DFT results

r2SCAN+rVV10 on rev-vdW-DF2 geometries gives an ordered monolayer of the thiol C12H10S (R-SH → RS* + ½ H2, R = biphenyl-4-yl) on bare Ni(111) (4.81 molecules per nm², 2 per cell) (remark: not checked against measurements; uncertain by about 0.2 μB) a FM slab spin moment difference, coated minus uncoated of -0.4 μB per molecule.